Calculated properties

formula	system	method	remark	result
free-standing (011) slab of polar orthorhombic (Pca21) Hf0.5Zr0.5O2 with 8 cation layers	spontaneous polarization along c, Hf and Zr on alternating atomic planes, 1 F⁻ per 37 Å² added at the positive surface with an equal number of O exchanged for F at the negative one	r²SCAN+rVV10	not checked against measurements	effective coordination number (ECN) in cation layer 7, counting from the positively polarised face 6.8; effective coordination number (ECN) in cation layer 8, counting from the positively polarised face 5.3
substrate-free HfO2 film 12 cation layers thick, cut parallel to the (100) plane of the tetragonal P42/nmc crystal	clean slab, indexed to a 3.6 × 3.6 × 5.2 Å bulk cell	r²SCAN+rVV10	not checked against measurements; it may have no barrier to the lower form; only metastable	ECoN in cation layer 7 (numbered from the side with the higher vacuum level) 6.8; ECoN in cation layer 8 (numbered from the side with the higher vacuum level) 6.3; ECoN in cation layer 9 (numbered from the side with the higher vacuum level) 6.6; ECoN in cation layer 10 (numbered from the side with the higher vacuum level) 6.2; ECoN in cation layer 11 (numbered from the side with the higher vacuum level) 6.6; ECoN in cation layer 12 (numbered from the side with the higher vacuum level) 5.7
free-standing (010) slab of polar orthorhombic (Pca21) ZrO2 with 7 cation layers	polar c axis, bare surfaces	r²SCAN+rVV10	not checked against measurements	ECoN in cation layer 7 (numbered from the side with the higher vacuum level) 5.4